Calculated properties

## P213 ZrOS(110) on Pmc21 AlInN2(100) [wurtzite (11-20)]
r²SCAN+rVV10 results
interfacial work of separation: 1.17 J/m^2
minimum interfacial distance: 1.77 Å
interface dipole potential step ΔV: 0.144 eV

## TiSi₂–InAlP₂ (110) interface
r²SCAN with HSE06 band edges results
remark: this method failed a lab check: a barrier's change between two contacts on one III–V crystal; this method failed a lab check: a barrier's change between two nitrides or other such compounds on Si or Ge
φBn: 0.961 eV
φBp: 1.27 eV